DFT results

anatase-phase TiO₂ with 2 Ti replaced by In and 2 O replaced by Cl in a cell of 8 formula units, lowest-energy configuration found, zero stress, space group Cm, ideal anatase axes with a ≤ b / DFT-LDA (remark: the same calculation in PBEsol on the r2SCAN+rVV10 structure missed its lab check; the anatase cell is probably only metastable) / optical dielectric constant ε_opt (E ∥ a) 5.25 / high-frequency dielectric constant along b 4.74 / optical permittivity ε_∞ along c 5.09
rhombohedral BaTiO3 (R3m), interstitial H / hybrid DFT (HSE06) (remark: a lower state may be missing; a further charge may be stable; not checked against measurements) / q_max (stable charge states) 1 e / minimum stable charge q_min 0.00 e
clean RuAl(110), Al atom (in C4H10AlO; bonded to O and C, and to 2 Ru of the surface) of reacted AlMe2(OiPr) (split into C4H10AlO (on Al and Ru) and CH3 (on Ru)), 1.00 nm⁻² coverage / PBEsol ΔSCF on r²SCAN+rVV10 geometries (remark: not checked against measurements; other products may be lower) / core-level Al 2p3/2 binding-energy shift (relative to Al bonded to O and 2 C in gaseous AlMe2(OiPr), after adding the adsorbate-free surface's work function) -2.15 eV
gas-phase silylation reaction Ti(CH₃)Cl₃ + SiH₄ → Ti(SiH₃)Cl₃ + CH₄ / transition-state theory with Eckart tunneling on PW6B95-D3(BJ)//ωB97X-D3(BJ) (remark: not checked against measurements) / log10(k_∞/cm³ molecule⁻¹ s⁻¹) at 100 °C -29.1 / log10(k_∞/cm³ molecule⁻¹ s⁻¹) at 200 °C -25.7 / log10(k_∞/cm³ molecule⁻¹ s⁻¹) at 300 °C -23.5 / log10(k_∞/cm³ molecule⁻¹ s⁻¹) at 400 °C -21.9